Crystal, Symmetry, Theory, Result
intermetallic Ag4Al, "R-3m, no. 166", GGA-PBEsol, density 9.268 g/cm³; mean distance to the nearest neighbour 2.790 Å; lattice constant a 2.887 Å; lattice constant c 34.14 Å; mean distance from the Al site to its 12 nearest neighbours 2.813 Å
silver titanium nitride (Ag2TiN2), "P-3m1, no. 164", r²SCAN, density 7.771 g/cm³; mean distance to the nearest neighbour 2.207 Å; lattice constant a 3.067 Å; lattice constant c 7.651 Å; mean distance from the Ag site to its 3 nearest neighbours 2.432 Å
CaFeSn2, Cmcm, r²SCAN, density 5.605 g/cm³; mean distance to the nearest neighbour 2.751 Å; lattice constant a 4.754 Å; lattice constant b 17.29 Å; lattice constant c 4.806 Å; mean distance from the Sn site to its first shell of neighbours 2.671 Å
lead zinc tin selenide (Pb2Zn2SnSe5), "R3m, no. 160", GGA-PBEsol, density 7.423 g/cm³; mean distance to the nearest neighbour 2.810 Å; lattice constant a 4.044 Å; lattice constant c 100.3 Å; mean distance from the Zn site to its 6 nearest neighbours 2.705 Å
InGa3PAs2Sb, P1, HSE, density 5.237 g/cm³; mean distance to the nearest neighbour 2.463 Å; lattice constant a 5.838 Å; lattice constant b 5.840 Å; lattice constant c 7.123 Å; mean distance from the In site to its 4 nearest neighbours 2.640 Å
Mo1 N4 Na2 Si1, "I-4, no. 82", HSE, density 3.478 g/cm³; mean distance to the nearest neighbour 1.936 Å; lattice constant a 5.169 Å; lattice constant c 8.080 Å; mean distance from the Si site to its 4 nearest neighbours 1.732 Å
As3 Br2 Na1 O4, "Amm2, no. 38", HSE, density 4.916 g/cm³; mean distance to the nearest neighbour 2.226 Å; lattice constant a 5.075 Å; lattice constant b 5.094 Å; lattice constant c 12.32 Å; mean distance from the As site to its 4 nearest neighbours 1.993 Å
intermetallic Co8Pt, "I4/mmm, no. 139", r²SCAN, density 10.76 g/cm³; mean distance to the nearest neighbour 2.463 Å; lattice constant a 7.605 Å; lattice constant c 3.556 Å; mean distance from the Pt site to its 12 nearest neighbours 2.570 Å